Computed values

otherwise H-covered Si(001)-2×1 with rebonded SB steps, reaction Ge2H6(g) → Ge2H5* + H* (dissociative adsorption) at two neighbouring rebonded atoms at a step's foot (bare Si and bare Si), 4.73 nm² cell by rev-vdW-DF2//r2SCAN+rVV10 (remark: not checked against measurements) -> precursor-state adsorption energy before reaction (negative = bound) -0.64 eV, ΔE<sub>rxn</sub> from the separated reactants to the product -2.76 eV